First-principles data

| formula | functional | remark | E<sub>TS</sub> − E<sub>IS</sub>, with the reactants adsorbed separately as the initial state [eV] |
|---|---|---|---|
| the reaction Ir(CH2CHCH2)2* + H* → Ir(CH2CHCH2)* + CH3CHCH2* on Ir(211) | RPBE//rev-vdW-DF2 | - | 1.19 |
| reaction CH<sub>3</sub>OH* + I* → CH<sub>3</sub>O* + HI* on the Mo(321) surface | r²SCAN+rVV10//rev-vdW-DF2 | the same calculation in rev-vdW-DF2 missed its lab check | 1.04 |
| reaction CH<sub>2</sub>C(CH)CH<sub>2</sub>O* + O* → CH<sub>2</sub>C(C)CH<sub>2</sub>O* + OH* on the Ru(10-15) surface | r²SCAN+rVV10//rev-vdW-DF2 | the same calculation in rev-vdW-DF2 missed its lab check | 1.25 |
| the reaction TiCp2* + H* → Ti(Cp)* + CpH* on Si-terminated C54-TiSi2(111) | RPBE//rev-vdW-DF2 | the saddle is only one stage's, and another may be higher; DFT didn't follow the whole path | 1.81 |
| reaction H<sub>2</sub>O* + F* → HF* + OH* on the Co(0001) surface | optB88-vdW//rev-vdW-DF2 | the same calculation in rev-vdW-DF2 missed its lab check; the top lies below the separated reactants or products | 0.20 |
| TiBr<sub>4</sub>(ad) + Al(CH<sub>3</sub>CH(CH<sub>2</sub>)CH<sub>3</sub>)3(ad) → TiBr<sub>3</sub>(ad) + Al(CH<sub>3</sub>CH(CH<sub>2</sub>)CH<sub>3</sub>)3Br(ad) on Al<sub>3</sub>Ti(110) (Al-terminated) | rev-vdW-DF2 | this method missed its lab check; the program warned about an electronic state | 0.58 |
| the reaction Ni(Cp)* + H* → Ni* + CpH* on Ni/Si-terminated NiSi(111) | optB88-vdW//rev-vdW-DF2 | the same calculation in rev-vdW-DF2 missed its lab check; the saddle is only one stage's, and another may be higher; DFT didn't follow the whole path | 1.60 |
| the reaction SiH4* + F* → SiH3* + HF* on Si-terminated tetragonal WSi2(112) | r²SCAN+rVV10//rev-vdW-DF2 | the same calculation in rev-vdW-DF2 missed its lab check | 2.05 |
| Al(CH<sub>3</sub>)<sub>3</sub>* + RhCl(CO)<sub>2</sub>* → Al(CH<sub>3</sub>)<sub>3</sub>Cl* + Rh(CO)<sub>2</sub>* on Rh(111) | r²SCAN+rVV10//rev-vdW-DF2 | the same calculation in rev-vdW-DF2 missed its lab check; only an estimate, as no saddle converged; the slab's lower magnetic state isn't used; the top lies below the separated reactants or products | 0.94 |
| ε-TaN(10-11) surface reaction Ta(NH<sub>2</sub>)Br<sub>3</sub>(ad) + H(ad) → Ta(NH<sub>2</sub>)Br<sub>2</sub>(ad) + HBr(ad) (N termination) | rev-vdW-DF2 | this method missed its lab check; the surface itself rearranges; only an estimate, as no saddle converged | 5.93 |
| ScI3* + AlCl2* → AlCl2I* + ScI2* on Al3Sc(111) (Al/Sc termination) | optB88-vdW//rev-vdW-DF2 | the same calculation in rev-vdW-DF2 missed its lab check; the barrier may be too low, as DFT didn't follow the whole path; a lower minimum lies just before the saddle; the top lies below the separated reactants or products | 0.48 |
| reaction CHCHC(CHC)CHCH* + O* → CHCHC(CHC)CHC* + OH* on the Ni(111) surface | RPBE//rev-vdW-DF2 | - | 1.41 |